Calculated properties

When CaPdAg [Imma] is calculated with WC, the average DOS within approximately ±0.4 eV of the Fermi level is 0.346 states/eV per atom.
When Mn2ZnC [R-3m] is calculated with PET-OMat-S (machine-learned potential), the elastic stiffness coefficient c44 is 60.76 GPa, the Poisson's ratio (Voigt–Reuss–Hill average) is 0.300, the longitudinal sound speed in the polycrystalline material is 5.938 km s⁻¹, the polycrystalline shear wave velocity is 3.176 km s⁻¹ and the elastic Debye temperature θD is 471.9 K.